Computed values

MnVFeSi in Pmm2, 4 + 4 superlattice by PBEsol (remark: doubtful) => average bond length from Fe to its 8 closest atoms 2.452 Å